Simulation summary

Calculations on hexagonal Bi2Sc6Zn (P-62m) with r²SCAN+D3(BJ)-ATM+SOC (remark: doubtful: it includes the strain energy of another functional's geometry) yield a ΔEf of -0.5 eV atom⁻¹.

With r²SCAN+D3(BJ), we obtain for cubic Ba2Ir3O9 (I23) a ΔEf of -1.6 eV atom⁻¹.

With HSE06 hybrid DFT, we obtain for monoclinic ordered Zr0.5Ti0.5Sb (P21) (remark: doubtful: it includes the strain energy of another functional's geometry) a ΔEf of -0.7 eV atom⁻¹.

With optB86b-vdW, we obtain for rhombohedral Pt6SiY2 (R-3m) (remark: doubtful: it includes the strain energy of another functional's geometry) a ΔEf of -1.1 eV atom⁻¹.

Calculations on orthorhombic GeTi3 (Cmcm) with DFT-LDA (remark: doubtful: it includes the strain energy of another functional's geometry) yield a ΔEf of -0.5 eV atom⁻¹.

Calculations on trigonal BaSb2Zn2 (P-3m1) with r²SCAN+D3(BJ)-ATM yield a ΔEf of -0.6 eV atom⁻¹.

Calculations on hexagonal CInNbTa (P-6m2) with r²SCAN+SOC (remark: doubtful: it includes the strain energy of another functional's geometry) yield a ΔEf of -0.5 eV atom⁻¹.

Calculations on La4Se7S (P1) with MACE-MPA-0 (machine-learned potential) yield a ΔEf of -1.8 eV atom⁻¹.

With rVV10, we obtain for monoclinic Ga3In3SSe5 (Cm) a ΔEf of -0.5 eV atom⁻¹.

With r2SCAN meta-GGA, we obtain for monoclinic Al2GaSb3 (Cc) a ΔEf of -0.3 eV atom⁻¹.

With r2SCAN meta-GGA, we obtain for tetragonal Pd2Sc3 (P4/mbm) a ΔEf of -0.7 eV atom⁻¹.

With MACE-MPA-0 (machine-learned potential), we obtain for orthorhombic SSiSr3 (Imma) a ΔEf of -0.9 eV atom⁻¹.

Calculations on orthorhombic ordered Sn1.5Ge1.5N4 (Imm2) with HSE06 hybrid DFT (remark: doubtful: two programs disagree under PBEsol) yield a ΔEf of 0.2 eV atom⁻¹.

With GGA-PBEsol, we obtain for orthorhombic Bi4O4Se3 (Amm2) a ΔEf of -0.9 eV atom⁻¹.

Calculations on orthorhombic SbSe4Sn2 (Fdd2) with PET-OMAD-S (machine-learned potential) yield a ΔEf of -0.3 eV atom⁻¹.

With rVV10, we obtain for MoWRe2S4Te4 (Cm) a ΔEf of -0.3 eV atom⁻¹.

Calculations on rhombohedral AlIn6P7 (R3m) with r2SCAN meta-GGA yield a ΔEf of -0.4 eV atom⁻¹.

With WC, we obtain for KO3I (P21/m) (remark: doubtful: it includes the strain energy of another functional's geometry) a ΔEf of -1.0 eV atom⁻¹. As measured, KO3I (P21/m) has a formation enthalpy of -508.2 kJ/mol (monoclinic, 298 K).

With AM05, we obtain for orthorhombic BiSb5Te8 (Immm) (remark: doubtful: it includes the strain energy of another functional's geometry) a ΔEf of -0.1 eV atom⁻¹.

With DFT-LDA, we obtain for rhombohedral MnNi3Se3Te (R3m) (remark: doubtful: it includes the strain energy of another functional's geometry) a ΔEf of -0.2 eV atom⁻¹.

With r2SCAN meta-GGA, we obtain for rhombohedral Co5Rh2 (R-3m) a ΔEf of 0.0 eV atom⁻¹.

With PET-OMat-S (machine-learned potential), we obtain for orthorhombic Ir2Mo (Cmcm) a ΔEf of -0.4 eV atom⁻¹.

With PET-OMat-S (machine-learned potential), we obtain for orthorhombic ordered Ga0.4Al0.6N (Imm2) a ΔEf of -1.1 eV atom⁻¹.

Calculations on A15 Nb3Pt (Pm-3n) with r2SCAN meta-GGA yield a ΔEf of -0.5 eV atom⁻¹.